DFT results

DFT-PBE run on LaFeO3 (R-3c), opposite spins on successive (0001) layers finished: largest atomic spin magnetic moment = 3.904 Bohr magnetons; vs experimental value: LaFeO3 (orthorhombic perovskite, Pnma): ordered moment = 4.4 μB (for Fe, neutron diffraction)
PET-MAD-S 1.6 (machine-learned potential) run on ordered RuGe0.75Si0.25 (R3), (11-20) biaxial strain, ε = -2% finished: energy difference ΔE with respect to the unstrained lattice = 10.63 meV atom⁻¹, average in-plane stress (tensile positive) = -6.156 GPa
PBE+D4 run on Cd6SSe5 (P3m1), sheared by +2.25% between the [0001] and [11-20] axes finished: energy difference ΔE with respect to the unstrained lattice = 0.521 meV atom⁻¹, shear stress component = 0.259 GPa
r2SCANh run on ordered Zr0.25Ti0.75O2 (C2/m) finished: theoretical lowest direct band-gap energy E_dir = 3.237 eV